crystal & space group & case & functional & remark & result & experiment \\
\hline
monoclinic Ta$_{2}$AgPdAl$_{2}$ & C2/m & constrained to the Ta$_{2}$CuPdAl$_{2}$ lattice & GGA-PBEsol & - & electronic DOS in a window of about ±0.2 eV centered on the Fermi energy 0.583 states/eV per atom & - \\
Pt3TeSSe4 & P3m1, no. 156 & +2% biaxial strain in the (0001) plane & HSEsol & - & electronic DOS in a window of about ±0.2 eV centered on the Fermi energy 0.219 states/eV per atom & - \\
TaAlRu3 & Cmcm & - & DFT-LDA & - & electronic DOS in a window of about ±0.2 eV centered on the Fermi energy 0.671 states/eV per atom & - \\
tetragonal LaCo$_{2}$B$_{2}$ & I4/mmm & -2% biaxial strain parallel to (001) & GGA-PBEsol & - & electronic DOS in a window of about ±0.2 eV centered on the Fermi energy 0.461 states/eV per atom; unscreened plasma energy averaged over polarisation directions 4.001 eV; free-carrier plasma energy in the ab plane 3.690 eV; intraband plasma frequency ω$_{p}$ (E ∥ c) 4.559 eV; bulk resistivity × MFP, directional mean 12.99 10⁻¹⁶ Ω m²; basal-plane ρλ 14.91 10⁻¹⁶ Ω m² & - \\
YScPtPd & F-43m & - & WC & - & electronic DOS in a window of about ±0.2 eV centered on the Fermi energy 0.631 states/eV per atom; average band velocity magnitude at E$_{F}$ 5.857 10⁵ m/s & - \\
BaPtZnIn & R3m & -0.75% uniaxial strain along [0001] & HSE06 hybrid DFT & - & electronic DOS in a window of about ±0.2 eV centered on the Fermi energy 0.452 states/eV per atom; average band velocity magnitude at E$_{F}$ 5.395 10⁵ m/s & - \\
cubic Na$_{2}$Rh & Fm$\bar{3}$m & - & HSE06 hybrid DFT & doubtful: the run may have ended in a false, metastable or unconverged electronic or spin state & electronic DOS in a window of about ±0.2 eV centered on the Fermi energy 1.030 states/eV per atom; spin polarisation of the electronic states near the Fermi level -85.74 %; C$_{11}$ 54.16 GPa; C$_{12}$ -2.42 GPa; C$_{44}$ -0.24 GPa; largest atomic spin magnetic moment 1.333 Bohr magnetons & - \\
hexagonal CaScS$_{2}$ & P6$_{3}$/mmc & - & HSE06 hybrid DFT & - & electronic DOS in a window of about ±0.2 eV centered on the Fermi energy 0.364 states/eV per atom & - \\
orthorhombic W$_{2}$Co$_{3}$Al & Cmmm & - & TM & - & electronic DOS in a window of about ±0.2 eV centered on the Fermi energy 0.698 states/eV per atom & - \\
orthorhombic LaV$_{2}$CoIr & Cmcm & - & HSE06 hybrid DFT & - & electronic DOS in a window of about ±0.2 eV centered on the Fermi energy 0.586 states/eV per atom & - \\
orthorhombic Ga$_{3}$AlNAs$_{3}$ & Amm2 & - & GGA-PBEsol & - & electronic DOS in a window of about ±0.2 eV centered on the Fermi energy 0.134 states/eV per atom & - \\
rhombohedral In$_{5}$N$_{4}$P & R3m & -2.25% [0001] uniaxial strain, lateral dimensions fixed & optB88-vdW & - & electronic DOS in a window of about ±0.2 eV centered on the Fermi energy 0.067 states/eV per atom & - \\
Ta7Pt & I4/mmm & - & r2SCAN+SOC & - & electronic DOS in a window of about ±0.2 eV centered on the Fermi energy 0.675 states/eV per atom & - \\
RuAg4 & R-3m & - & HISS & - & electronic DOS in a window of about ±0.2 eV centered on the Fermi energy 0.301 states/eV per atom; spin polarisation of the electronic states near the Fermi level -22.54 %; largest atomic spin magnetic moment 2.258 Bohr magnetons & - \\
NiAs-type NbS & - & uniaxial [1$\bar{1}$00] strain of +1% & r2SCAN meta-GGA & - & electronic DOS in a window of about ±0.2 eV centered on the Fermi energy 0.647 states/eV per atom; average band velocity magnitude at E$_{F}$ 5.363 10⁵ m/s; total energy per atom referenced to zero strain 0.653 meV per atom; axial stress under uniaxial loading (tensile positive) 1.671 GPa & - \\
TiTaNbIr & F-43m & -1.5% biaxial strain in the (001) plane, other dimensions held & r2SCAN meta-GGA & - & electronic DOS in a window of about ±0.2 eV centered on the Fermi energy 0.716 states/eV per atom; average band velocity magnitude at E$_{F}$ 3.734 10⁵ m/s; total energy per atom referenced to zero strain 11.74 meV per atom; direction-averaged in-plane stress σ$_{ip}$ (positive for tension) -8.185 GPa & - \\
tetragonal SrAuPdSi$_{2}$ & I$\bar{4}$m2 & - & TM & - & electronic DOS in a window of about ±0.2 eV centered on the Fermi energy 0.448 states/eV per atom & - \\
Co2HfGa & P4/mmm & +1.5% biaxial strain in the (001) plane & LAK & - & electronic DOS in a window of about ±0.2 eV centered on the Fermi energy 0.752 states/eV per atom; average band velocity magnitude at E$_{F}$ 2.703 10⁵ m/s & - \\
cubic TaAlCu$_{4}$ & F$\bar{4}$3m & - & r2SCAN+rVV10 & - & electronic DOS in a window of about ±0.2 eV centered on the Fermi energy 0.838 states/eV per atom & - \\
tetragonal LaHg$_{3}$Al & I4mm & +0.5% biaxial strain parallel to (001) & WC & - & electronic DOS in a window of about ±0.2 eV centered on the Fermi energy 0.433 states/eV per atom & - \\
tetragonal Pt$_{5}$GaP & P4/mmm & uniaxial [110] strain of -4.5% & WC & - & electronic DOS in a window of about ±0.2 eV centered on the Fermi energy 0.209 states/eV per atom; total energy per atom referenced to zero strain 36.62 meV per atom; axial stress under uniaxial loading (tensile positive) -18.24 GPa & - \\
tetragonal CuAuSn & I4/mmm & uniaxial [110] strain of +4.5% & MS0 & - & electronic DOS in a window of about ±0.2 eV centered on the Fermi energy 0.288 states/eV per atom; axial stress under uniaxial loading (tensile positive) 2.941 GPa & - \\
rhombohedral In$_{4}$AlPSb$_{4}$ & R3m & - & r2SCAN meta-GGA & - & electronic DOS in a window of about ±0.2 eV centered on the Fermi energy 0.037 states/eV per atom & - \\
cubic MnIr$_{7}$ & Fm$\bar{3}$m & - & r2SCAN meta-GGA & not the ground state & electronic DOS in a window of about ±0.2 eV centered on the Fermi energy 1.014 states/eV per atom; spin polarisation of the electronic states near the Fermi level 40.50 %; largest atomic spin magnetic moment 3.649 Bohr magnetons & - \\
orthorhombic InGa$_{2}$Si & Pmmm & constrained to the InGa$_{2}$Al lattice & GGA-PBEsol & doubtful: the k-mesh, or the interpolation on it, may be too coarse & electronic DOS in a window of about ±0.2 eV centered on the Fermi energy 0.435 states/eV per atom; average band velocity magnitude at E$_{F}$ 9.799 10⁵ m/s & - \\
tetragonal Mg$_{2}$YSi$_{2}$ & P4/mmm & - & HSE06 hybrid DFT & - & electronic DOS in a window of about ±0.2 eV centered on the Fermi energy 0.259 states/eV per atom; Voigt–Reuss–Hill shear modulus 47.03 GPa; polycrystalline Young's modulus (Hill) 116.5 GPa; C$_{11}$ 141.5 GPa; C$_{12}$ 38.62 GPa; C$_{13}$ 27.74 GPa & - \\
L12 MnNi$_{3}$ & - & (001)-plane biaxial strain: +1.6%, cell clamped out of plane & optB88-vdW & - & electronic DOS in a window of about ±0.2 eV centered on the Fermi energy 1.062 states/eV per atom; average band velocity magnitude at E$_{F}$ 2.521 10⁵ m/s; spin polarisation of the electronic states near the Fermi level -0.47 %; largest atomic spin magnetic moment 3.248 Bohr magnetons; total energy per atom referenced to zero strain 6.518 meV per atom; direction-averaged in-plane stress σ$_{ip}$ (positive for tension) 5.647 GPa & unstrained MnNi3 (Pm-3m): ordered moment 3.18 μB (for Mn, ordered alloy, average Mn moment) \\
SrMgLa2 & Fm-3m & - & BLYP & - & electronic DOS in a window of about ±0.2 eV centered on the Fermi energy 1.117 states/eV per atom; average band velocity magnitude at E$_{F}$ 3.188 10⁵ m/s; Voigt–Reuss–Hill shear modulus 11.70 GPa; polycrystalline Young's modulus (Hill) 30.51 GPa; C$_{11}$ 32.04 GPa; C$_{12}$ 22.81 GPa & - \\
monoclinic Na$_{2}$NiZnO$_{4}$ & P2/m & uniaxial [100] strain of -1.2% & r2SCAN meta-GGA & - & electronic DOS in a window of about ±0.2 eV centered on the Fermi energy 0.280 states/eV per atom; total energy per atom referenced to zero strain 0.970 meV per atom; axial stress under uniaxial loading (tensile positive) -2.505 GPa & - \\
orthorhombic Ti$_{5}$Sn & Cmmm & - & DFT-LDA & - & electronic DOS in a window of about ±0.2 eV centered on the Fermi energy 1.261 states/eV per atom & - \\
tetragonal MgZr$_{3}$ & I4/mmm & +1.5% biaxial strain parallel to (001) & r2SCAN meta-GGA & doubtful: the average over energy may be far from the value at the Fermi level itself, and can even change the other way & electronic DOS in a window of about ±0.2 eV centered on the Fermi energy 0.796 states/eV per atom & - \\
tetragonal Au$_{2}$AgSn & P4/mmm & - & r2SCAN meta-GGA & - & electronic DOS in a window of about ±0.2 eV centered on the Fermi energy 0.269 states/eV per atom; average band velocity magnitude at E$_{F}$ 10.41 10⁵ m/s & - \\